Calculated properties

amorphous Ga-Zn oxide (Ga:Zn = 1:2), Zn atom (bonded to 4 O; 2.87 Å from the defect) at an O vacancy (charge +2; the missing O was bonded to 4 Zn; nearest metals Zn at 2.1 Å, Zn at 2.4 Å, Zn at 2.5 Å, Zn at 2.9 Å and Ga at 3.0 Å) by LAK on r2SCAN geometries (remark: such values missed their lab check; a learned potential made the glass; includes a lasting rearrangement of the glass) → QCC C_Q for Zn-67 21.4 MHz
amorphous In-Zn-O with In:Zn = 1:5, Zn atom (neighbours O at 1.95, 1.97 and 2.15 Å; H at 1.61 Å; nearest metal Zn at 2.68 Å; 1.61 Å from the defect) at interstitial H (charge -1; as H on metal; nearest metals Zn at 1.6 Å, Zn at 1.7 Å, Zn at 2.7 Å, Zn at 2.8 Å and In at 2.8 Å) by DFT-r2SCAN (remark: such values missed their lab check; a learned potential made the glass; usually not the lowest form at this charge) → QCC C_Q for Zn-67 -27.1 MHz, quadrupole asymmetry parameter η 0.64
amorphous 3:1:2 indium-gallium-zinc oxide, Zn atom (bonded to 4 O at 1.90 to 2.05 Å) (the higher in coupling of 2 such), defect-free, melt-quenched sample 4 by DFT-r2SCAN (remark: such values missed their lab check; a learned potential made the glass) → QCC C_Q for Zn-67 24.5 MHz, quadrupole asymmetry parameter η 0.33
amorphous 2:1:3 indium-gallium-zinc oxide, Zn atom (bonded to 4 O; to 5 O without the defect; 3.66 Å from the defect) at interstitial H (charge +1; as a hydroxyl; nearest metals Zn at 2.3 Å, In at 2.3 Å, Zn at 2.4 Å, Ga at 2.7 Å and Zn at 3.0 Å) by HSE06 on r2SCAN geometries (remark: such values missed their lab check; a learned potential made the glass) → QCC C_Q for Zn-67 -19.6 MHz
amorphous InGaZnO4 with a low mass density of 5.53 g cm⁻³, Zn atom (bonded to 4 O; 2.69 Å from the defect) at interstitial H (charge +1; as a hydroxyl; nearest metals In at 2.6 Å, Zn at 2.7 Å, In at 2.8 Å, Ga at 3.0 Å and In at 3.1 Å) by DFT-r2SCAN (remark: such values missed their lab check; a learned potential made the glass; the sign means little, as η is near 1) → QCC C_Q for Zn-67 12.3 MHz, quadrupole asymmetry parameter η 0.91
amorphous In-Zn-O with In:Zn = 1:3, Zn atom (neighbours O at 1.96, 1.96 and 2.08 Å; H at 1.67 Å; nearest metal Zn at 2.76 Å; 1.67 Å from the defect) at an O vacancy holding two H (charge +2; as one H on metal and a hydroxyl; the missing O was bonded to 1 In and 3 Zn; nearest metals Zn at 2.0 Å, Zn at 2.3 Å, Zn at 2.4 Å, In at 2.4 Å and Zn at 3.2 Å) by LAK on r2SCAN geometries (remark: such values missed their lab check; a learned potential made the glass) → QCC C_Q for Zn-67 17.3 MHz, quadrupole asymmetry parameter η 0.07
amorphous In-Ga-Zn oxide (In:Ga:Zn = 1:1:2), Zn atom (bonded to 4 O; 2.85 Å from the defect) at an O vacancy (charge 0; the missing O was bonded to 1 In and 2 Zn; nearest metals In at 1.8 Å, Zn at 1.8 Å, Zn at 2.2 Å, Zn at 2.8 Å and In at 3.4 Å) by LAK on r2SCAN geometries (remark: such values missed their lab check; a learned potential made the glass; the sign means little, as η is near 1) → QCC C_Q for Zn-67 11.4 MHz
amorphous In-Ga-Zn oxide (In:Ga:Zn = 1:3:6), Zn atom (bonded to 4 O; 2.40 Å from the defect) at interstitial H (charge -1; as a hydroxyl; nearest metals Ga at 2.3 Å, Zn at 2.4 Å, Zn at 2.7 Å, Zn at 2.8 Å and In at 3.0 Å) by LAK on r2SCAN geometries (remark: such values missed their lab check; a learned potential made the glass; metals trap two of the electrons, and in HSE06 such forms are almost never as stable as charge +1) → QCC C_Q for Zn-67 -29.4 MHz
amorphous In-Ga-Zn oxide (In:Ga:Zn = 4:2:3), Zn atom (bonded to 4 O at 1.94 to 2.14 Å), defect-free, quenched sample 4 by r2SCAN with semicore states (remark: such values missed their lab check; a learned potential made the glass) → QCC C_Q for Zn-67 25.7 MHz
amorphous Ga-Zn-O with Ga:Zn = 1:5, Zn atom (bonded to 4 O at 1.90 to 2.04 Å), defect-free, melt-quenched sample 2 by HSE06 on r2SCAN geometries (remark: such values missed their lab check; a learned potential made the glass) → QCC C_Q for Zn-67 -14.3 MHz
amorphous 3:1:1 indium-gallium-zinc oxide, Zn atom (bonded to 4 O; 3.64 Å from the defect) at an O vacancy holding one H (charge +1; as H on metal; the missing O was bonded to 2 In and 1 Zn; nearest metals In at 1.9 Å, In at 2.2 Å, Zn at 3.0 Å, Ga at 3.2 Å and In at 3.7 Å) by LAK on r2SCAN geometries (remark: such values missed their lab check; a learned potential made the glass; includes a lasting rearrangement of the glass; the sign means little, as η is near 1) → QCC C_Q for Zn-67 20.9 MHz
amorphous 5:1:6 indium-gallium-zinc oxide, Zn atom (bonded to 4 O; 3.18 Å from the defect) at interstitial H (charge -1; as H on metal; nearest metals Zn at 1.7 Å, Zn at 1.8 Å, Zn at 2.7 Å, Zn at 3.1 Å and Zn at 3.2 Å) by DFT-r2SCAN (remark: such values missed their lab check; a learned potential made the glass; usually not the lowest form at this charge) → QCC C_Q for Zn-67 -21.2 MHz, quadrupole asymmetry parameter η 0.70
amorphous 2:1:2 indium-gallium-zinc oxide, Zn atom (bonded to 4 O; 3.49 Å from the defect) at an O vacancy (charge +2; the missing O was bonded to 1 Ga and 3 Zn; nearest metals Ga at 2.1 Å, Zn at 2.2 Å, Zn at 2.3 Å, Zn at 2.7 Å and Zn at 3.2 Å) by LAK on r2SCAN geometries (remark: such values missed their lab check; a learned potential made the glass; includes a lasting rearrangement of the glass) → QCC C_Q for Zn-67 -17.8 MHz
amorphous 1:3:2 indium-gallium-zinc oxide, Zn atom (bonded to 4 O at 1.90 to 2.06 Å), defect-free, melt-quenched sample 5 by HSE06 on r2SCAN geometries (remark: such values missed their lab check; a learned potential made the glass) → QCC C_Q for Zn-67 -25.4 MHz
amorphous 10:1:1 indium-gallium-zinc oxide, Zn atom (bonded to 5 O; 3.30 Å from the defect) at interstitial H (charge -1; as H on metal; nearest metals In at 1.9 Å, In at 2.0 Å, Ga at 2.8 Å, Ga at 3.0 Å and In at 3.1 Å) by HSE06 on r2SCAN geometries (remark: such values missed their lab check; a learned potential made the glass; usually not the lowest form at this charge) → QCC C_Q for Zn-67 -21.6 MHz
amorphous In-Zn-O with In:Zn = 1:1, Zn atom (bonded to 4 O; 3.55 Å from the defect) at interstitial H (charge -1; as a hydroxyl; nearest metals Zn at 2.4 Å, Zn at 2.5 Å, In at 2.5 Å, In at 2.6 Å and In at 2.7 Å) by LAK on r2SCAN geometries (remark: such values missed their lab check; a learned potential made the glass; it may ionize in a larger cell; metals trap two of the electrons, and in HSE06 such forms are almost never as stable as charge +1; includes a lasting rearrangement of the glass) → QCC C_Q for Zn-67 25.7 MHz
amorphous 1:1:4 indium-gallium-zinc oxide, Zn atom (bonded to 4 O at 1.95 to 1.99 Å), defect-free, melt-quenched sample 2 by r2SCAN with semicore states (remark: such values missed their lab check; a learned potential made the glass; the sign means little, as η is near 1) → QCC C_Q for Zn-67 10.8 MHz
amorphous 5:1:3 indium-gallium-zinc oxide, Zn atom (bonded to 4 O; 3.53 Å from the defect) at an O vacancy holding one H (charge +1; as H on metal; the missing O was bonded to 1 Ga and 2 Zn; nearest metals Ga at 1.9 Å, Zn at 2.0 Å, Zn at 2.3 Å, In at 3.0 Å and Ga at 3.4 Å) by HSE06 on r2SCAN geometries (remark: such values missed their lab check; a learned potential made the glass) → QCC C_Q for Zn-67 41.0 MHz
amorphous Ga-Zn-O with Ga:Zn = 1:1, Zn atom (bonded to 4 O; to 5 O without the defect; 3.39 Å from the defect) at an O vacancy holding one H (charge +1; as H on metal; the missing O was bonded to 1 Ga and 3 Zn; nearest metals Zn at 1.7 Å, Zn at 1.8 Å, Zn at 2.6 Å, Ga at 3.2 Å and Ga at 3.2 Å) by LAK on r2SCAN geometries (remark: such values missed their lab check; a learned potential made the glass; includes a lasting rearrangement of the glass; the sign means little, as η is near 1) → QCC C_Q for Zn-67 13.7 MHz
amorphous In-Zn-O with In:Zn = 5:1, Zn atom (bonded to 4 O; 3.74 Å from the defect) at interstitial H (charge -1; as a hydroxyl; nearest metals In at 2.4 Å, In at 2.7 Å, In at 2.7 Å, In at 2.7 Å and In at 2.8 Å) by DFT-r2SCAN (remark: such values missed their lab check; a learned potential made the glass; it may ionize in a larger cell; metals trap two of the electrons, and in HSE06 such forms are almost never as stable as charge +1) → QCC C_Q for Zn-67 -25.1 MHz, quadrupole asymmetry parameter η 0.56
amorphous In-Zn-O with In:Zn = 2:1, Zn atom (bonded to 4 O; 3.89 Å from the defect) at an O vacancy holding one H (charge +1; as H on metal; the missing O was bonded to 3 In and 1 Zn; nearest metals Zn at 1.8 Å, In at 2.1 Å, In at 2.3 Å, In at 2.6 Å and In at 3.4 Å) by LAK on r2SCAN geometries (remark: such values missed their lab check; a learned potential made the glass) → QCC C_Q for Zn-67 -17.7 MHz
amorphous 2:1:1 indium-gallium-zinc oxide, Zn atom (bonded to 4 O; 3.35 Å from the defect) at an O vacancy holding one H (charge +1; as H on metal; the missing O was bonded to 1 Ga and 2 Zn; nearest metals Ga at 1.9 Å, Zn at 2.0 Å, Zn at 2.8 Å, Zn at 3.0 Å and Zn at 3.3 Å) by DFT-r2SCAN (remark: such values missed their lab check; a learned potential made the glass) → QCC C_Q for Zn-67 -11.1 MHz, quadrupole asymmetry parameter η 0.59